{"formula": "Al4Ni3Pt", "sg": "P4/mmm", "case": "(110) surface plane, 4.1 Å film", "xc": "DFT (LDA)", "density of states within about 0.2 eV of the Fermi level [states/eV per atom]": 0.659}
{"formula": "AlYO3", "sg": "R32", "xc": "DFT-r2SCAN", "remark": "doubtful", "hole mass (harmonic mean over directions) [m_e]": 1.720}